DFT results

monoclinic Sc4Rh2Cu3 (C2/m, monoclinic) by DFT-r2SCAN → resistivity–mean free path product along the worst axis 20.3 ×10⁻¹⁶ Ω m²
tetragonal Rb2NbBr4Cl2 (I4/mmm, tetragonal) by r2SCAN+rVV10 → m_e* 1.90 m₀